DFT results

HSE06+D3 gives Mg2H2O3 in P-3m1 (-3% uniaxial strain along [11-20], other dimensions held) a computed band gap of 5.97 eV.